C9H15F3O3 (P63) by r2SCAN+rVV10 -> in-plane electron effective mass m*_ab 1.2 m_0, electron mass parallel to the c-axis 1.1 m_0
Hf2ON2 (P1) by DFT-r2SCAN -> electron effective mass along a direction 21° from [101] 0.63 m_0, electron effective mass m* along a direction tilted 12° from the reciprocal axis b* 0.66 m_0, effective electron mass at 19° to the c direction 0.70 m_0
Ca2GeSiN4 (I-4) by DFT-r2SCAN -> in-plane electron effective mass m*_ab 0.40 m_0, electron mass parallel to the c-axis 0.37 m_0
NH4(HCl)4Cl (I41/a) by r2SCAN+rVV10 -> in-plane electron effective mass m*_ab 0.50 m_0, electron mass parallel to the c-axis 0.49 m_0
BeThN2 (Cmcm) by DFT-r2SCAN -> electron effective mass along [100] 0.40 m_0, electron effective mass along b 0.40 m_0, electron mass parallel to the c-axis 0.72 m_0
FrNa2NbO4 (I-42m) by DFT-r2SCAN -> in-plane electron effective mass m*_ab 0.54 m_0, electron mass parallel to the c-axis 0.62 m_0
TlBO2 (thallium metaborate) (P41) by DFT-r2SCAN -> in-plane electron effective mass m*_ab 1.4 m_0, electron mass parallel to the c-axis 0.96 m_0
TlBi(SO4)2 (R-3) by DFT-r2SCAN -> in-plane electron effective mass m*_ab 1.4 m_0, electron mass parallel to the c-axis 0.94 m_0